First-principles data

Crystal, Symmetry, Case, Functional, Remark, Isotropic ⁶⁹Ga hyperfine coupling a [MHz], Axial ⁶⁹Ga hyperfine coupling b (A∥ = a + 2b) [MHz]
wurtzite GaN, P63mc, "P on N's site next to interstitial F, charge 0, spin 1/2, about Cs symmetry, nucleus: Ga with 4 N at 1.96 to 1.98 Å, 3.18 Å from the atom with the most spin", r2SCAN on HSE06 geometries, "this charge is never the stable one; rough, as it's sensitive to the k-mesh; the isotropic part lacks core polarization; in a test radical the isotropic part was over 25% off the all-electron value", -6.61, 0.42